DFT results

[HSE06] monoclinic ordered Ga0.125Al0.875N (#8), nitrogen-site selenium (Se_N), an ordered alloy, on the 4b site with 3 Al + 1 Ga neighbours at a mean 1.90 Å (remark: a lower state may be missing; a further charge may be stable; this method missed its lab check): highest stable charge = 1 e
[r2SCAN with HSE06 band edges] MgZn7Se8 (F-43m), Ge on Zn's site, an ordered alloy, on the 4b site with 4 Se neighbours at a mean 2.47 Å (remark: a further charge may be stable): highest stable charge = 2 e, lowest stable charge = 0.00 e
[DD-RSH-CAM] Dy2O3 (Ia-3), Ce on Dy's site, on the 8a site with 6 O neighbours at a mean 2.28 Å (remark: not checked against measurements): highest stable charge = 1 e, lowest stable charge = -1 e
[r2SCAN with HSE06 band edges] rhombohedral BaTiO3 (R3m), interstitial Si (remark: a lower state may be missing; a further charge may be stable): highest stable charge = 4 e, lowest stable charge = 1 e
[DD-RSH-CAM] MgZn3Se4 (P-43m), interstitial Ag, an ordered alloy (remark: a lower state may be missing; this method missed its lab check): highest stable charge = 1 e, lowest stable charge = 0.00 e
[r2SCAN+rVV10 with HSE06 band edges] tellurantimony (Sb2Te3), tellurium-site bismuth (Bi_Te), on the 6c site with 3 Sb neighbours at a mean 3.00 Å (remark: this method missed its lab check): highest stable charge = 0.00 e, lowest stable charge = -1 e
[DD-RSH-CAM] stibnite Sb2S3 (Pnma), Sn on Sb's site, on the 4c site with 5 S neighbours at a mean 2.70 Å (remark: this method missed its lab check): highest stable charge = 1 e, lowest stable charge = -1 e
[r2SCAN+rVV10 with HSE06 band edges] tetragonal ordered Ga0.5Al0.5Sb (#115), aluminum-site lithium (Li_Al), an ordered alloy (remark: a further charge may be stable): highest stable charge = 0.00 e, lowest stable charge = -2 e
[r2SCAN with HSE06 band edges] cubic ordered In0.25Al0.75P (#215), interstitial copper atom (Cu_i), an ordered alloy (remark: a lower state may be missing): highest stable charge = 1 e, lowest stable charge = 0.00 e
[HSE06] cubic ordered Ga0.875Al0.125As (#216), aluminum-site calcium (Ca_Al), an ordered alloy (remark: not checked against measurements): highest stable charge = 0.00 e, lowest stable charge = -1 e
[DD-RSH-CAM] luzonite Ga0.75Al0.25As, aluminum-site strontium (Sr_Al), an ordered alloy (remark: a charge may not be stable; this method missed its lab check): highest stable charge = 1 e
[DD-RSH-CAM] monoclinic As2Se3, arsenic-site calcium (Ca_As), on the 4e site with 3 Se neighbours at a mean 2.42 Å (remark: a charge may not be stable; this method missed its lab check): highest stable charge = 3 e
[HSE06] triclinic ordered GeSe0.75S0.25 (#2), sulfur-site nitrogen (N_S), an ordered alloy (remark: a lower state may be missing; a further charge may be stable; not checked against measurements): highest stable charge = 0.00 e, lowest stable charge = -1 e
[r2SCAN with HSE06 band edges] bixbyite La2O3, interstitial tungsten atom (W_i) (remark: a lower state may be missing; a further charge may be stable): highest stable charge = 6 e, lowest stable charge = 0.00 e
[r2SCAN with HSE06 band edges] rhombohedral YOF, fluorine-site bromine (Br_F) (remark: a further charge may be stable): highest stable charge = 2 e, lowest stable charge = 0.00 e
[r2SCAN+rVV10 with HSE06 band edges] cristobalite-like GeSe2 (#122), interstitial nickel atom (Ni_i) (remark: a lower state may be missing; a charge may not be stable; a further charge may be stable): highest stable charge = 2 e
[HSE06] c-BN, interstitial silver atom (Ag_i) (remark: a lower state may be missing; this method missed its lab check): highest stable charge = 2 e
[r2SCAN with HSE06 band edges] FeSi-type RuSi (#198), interstitial lithium atom (Li_i) (remark: a lower state may be missing; a further charge may be stable; this method missed its lab check): highest stable charge = 1 e, lowest stable charge = 0.00 e
[DD-RSH-CAM] cubic ordered Mg0.75Cd0.25Te (#215), cadmium-site carbon (C_Cd), an ordered alloy (remark: a further charge may be stable): highest stable charge = 2 e, lowest stable charge = -2 e
[r2SCAN with HSE06 band edges] zinc-blende BP, interstitial potassium atom (K_i) (remark: a lower state may be missing; a further charge may be stable): highest stable charge = 1 e, lowest stable charge = 0.00 e
[HSE06] Cl_ad on free-standing ML GaTe: highest stable charge = 1 e, lowest stable charge = -1 e
[r2SCAN with HSE06 band edges] LiNbO3-type LiTaO3, lithium-site cadmium (Cd_Li) (remark: a further charge may be stable; this method missed its lab check): highest stable charge = 1 e, lowest stable charge = 0.00 e
[r2SCAN with HSE06 band edges] MgAl2O4 spinel (#227), oxygen-site phosphorus (P_O) (remark: a further charge may be stable; this method missed its lab check): highest stable charge = 3 e, lowest stable charge = -1 e
[HSE06] ceria (CeO2) (Fm-3m), Er on Ce's site (remark: not checked against measurements): highest stable charge = 3 e, lowest stable charge = -1 e